Calculated properties

With PBEsol on HSE06 geometries, we obtain for a Re_Zn center in ZnO (charge +2, spin 3/2, about Cs symmetry, nucleus: Zn with 4 O at 1.96 to 2.07 Å, 3.47 Å from the atom with the most spin, mean of 2 alike) (remark: another electronic state than HSE06's; the isotropic part lacks core polarization) an isotropic ⁶⁷Zn hyperfine coupling a of 7.01 MHz and an axial ⁶⁷Zn hyperfine coupling b (A∥ = a + 2b) of 0.35 MHz.